Benchmark for defect chalcopyrite CdIn2Se4 (I-4)

### Direct gap
| source | value | notes |
|---|---|---|
| AM05 | 1.02 eV | calculated |
| DFT-LDA | 0.74 eV | calculated |
| PBE0 | 2.30 eV | calculated |
| HSE | 1.85 eV | calculated |
| r2SCAN+rVV10 | 1.40 eV | calculated |
| GGA-PBEsol | 0.85 eV | calculated |
| WC | 0.89 eV | calculated |
| GLLB-SC | 1.90 eV | calculated |
| AM05+U | 0.95 eV | calculated |
| r²SCAN | 1.45 eV | calculated |
| G0W0 from r2SCAN | 2.12 eV | calculated |
| GGA-PBE | 0.95 eV | calculated |
| PBE0@PBE | 2.31 eV | calculated |
| HSE06@PBE | 1.67 eV | calculated |
| experiment | 1.49 eV | smallest direct gap, β, absorption edge |

### Density
| source | value | notes |
|---|---|---|
| GGA-PBE | 5.138 g/cm³ | calculated |
| GGA-PBEsol | 5.533 g/cm³ | calculated |
| r²SCAN | 5.309 g/cm³ | calculated |
| r2SCAN+rVV10 | 5.46 g/cm³ | calculated |
| HSE06+D3 | 5.67 g/cm³ | calculated |
| experiment | 5.54 g/cm³ | β |